{"formula": "Ti3Ca2O8", "sg": "#12", "xc": "PBE0, of the electrons alone, at long wavelengths", "Δn": 0.273, "n": 2.013}
{"formula": "W3TeO12", "sg": "#1", "xc": "r2SCAN+U, of the electrons alone, at long wavelengths", "Δn": 0.083, "n": 2.380}
{"formula": "Tl2BiInSe4", "sg": "R-3m", "xc": "r2SCAN, of the electrons alone, at long wavelengths", "Δn": 0.216, "n": 3.648}
{"formula": "ordered Sc0.25Ga0.75N", "sg": "#8", "xc": "r2SCAN, of the electrons alone, at long wavelengths", "Δn": 0.032, "n": 2.404}
{"formula": "VCaO3", "sg": "#62", "xc": "HSE06, on the structure from r2SCAN+U, of the electrons alone, at long wavelengths", "Δn": 0.015, "n": 1.866}
{"formula": "La2ZnTiO6", "sg": "P21/c", "xc": "HSE06, of the electrons alone, at long wavelengths", "Δn": 0.029, "n": 2.167}
{"formula": "Al2BeSiN4", "sg": "#7", "xc": "r2SCAN, of the electrons alone, at long wavelengths", "Δn": 0.040, "n": 2.056}
{"formula": "Hf4Rb4Ge3O16", "sg": "#160", "xc": "r2SCANh, of the electrons alone, at long wavelengths", "Δn": 0.008, "n": 1.559}
{"formula": "wollastonite-type calcium metagermanate", "xc": "r2SCANh, of the electrons alone, at long wavelengths", "Δn": 0.025, "n": 1.689}
{"formula": "M-yttrium niobate", "xc": "r2SCAN, of the electrons alone, at long wavelengths", "Δn": 0.112, "n": 2.114}
{"formula": "ScAl7P8", "sg": "P-4m2", "xc": "r2SCANh, of the electrons alone, at long wavelengths", "Δn": 0.034, "n": 2.687}
{"formula": "BaTeO3", "sg": "R3m", "xc": "r2SCAN, of the electrons alone, at long wavelengths", "Δn": 0.115, "n": 2.112}
{"formula": "Ga4Au3NaS8", "sg": "#5", "xc": "r2SCANh, of the electrons alone, at long wavelengths", "Δn": 0.513, "n": 2.258}
{"formula": "ZrO4Se", "sg": "#11", "xc": "r2SCAN, of the electrons alone, at long wavelengths", "Δn": 0.168, "n": 1.990}
{"formula": "BS (boron monosulfide)", "sg": "#148", "xc": "r2SCAN, of the electrons alone, at long wavelengths", "Δn": 0.249, "n": 2.308}
{"formula": "Ta4TlLi4Cs7O16", "sg": "#1", "xc": "r2SCANh, of the electrons alone, at long wavelengths", "Δn": 0.020, "n": 1.700}